Computed values

## bare GaAs(110), etch step (*As)2(*AsH)GaCl → the surface without it + GaCl(g) (GaCl leaving; once the site has reacted with 1 HCl), 1.35 nm² cell
HSE06-D3(BJ)//r²SCAN+rVV10 results
remark: not checked against measurements; a spin crossing wasn't calculated; it's only for a move to another site; the saddle may be that of another motion
overall barrier (largest rise from any state to a later one, desorption included): 3.05 eV

## chd adsorbed on Mo(110) precovered with 2.3 (Cp) per nm², 1.75 nm² cell, chd: 1,3-cyclohexadiene
r²SCAN+rVV10//rev-vdW-DF2 results
remark: the same calculation in rev-vdW-DF2 missed its lab check on clean surfaces; the clean surface's cell may differ in width
change in adsorption energy from the clean surface (positive if weaker): 0.56 eV

## Al_i in amorphous Ti38B25N37, initially placed in the largest voids and relaxed, averaged over sites
DFT-r2SCAN results
remark: not checked against measurements; a learned potential made the glass
solution energy (against bulk Al): 0.04 eV

## a Se vacancy with added 2 F near the interface of amorphous Al2O3 on monolayer WSe2, 1.6 Å into the monolayer WSe2 from interface 1
r²SCAN+rVV10 results
remark: one site in one model; a metastable level in HSE06; the passivant doesn't stay bonded at the defect; includes a wider rearrangement of the stack; the same calculation in HSE06 missed its lab check
transition level above valence band of monolayer WSe2 (-1/-2): 1.26 eV